| formula | symmetry | method | mean electron effective mass [m_e] |
|---|---|---|---|
| Sn₂SeS₃ | Pmn2₁ | r2SCAN+rVV10 | 0.42 |
| RbLiPu₂Br₈ | P2/m | r2SCAN+rVV10 | 7.50 |
| Cs₂BeH₄ | Pnma | DFT-r2SCAN | 1.30 |
| NaLi₂Sb₃S₆ | C2/m | DFT-r2SCAN | 0.33 |
| CsCuPaSe3 | Cmcm | r2SCAN+rVV10 | 6.70 |
| RbLi₂(IO₃)₃ | P2₁/c | DFT-r2SCAN | 5.30 |
| Rb₃PmEr₂S₆ | C2/m | r2SCAN+rVV10 | 0.54 |
| CaCeReH₆ | F4̄3m | DFT-r2SCAN | 40.00 |
| Ra₂La₂Mn₄O₁₁ | Cmmm | r2SCAN+U | 0.63 |
| KAgPtF6 | P-31c | DFT-r2SCAN | 2.00 |
| Ca₂BeP₂ | Cmc2₁ | DFT-r2SCAN | 0.54 |
| Fr₂PdI₂Cl₄ | I4/mmm | r2SCAN+rVV10 | 0.23 |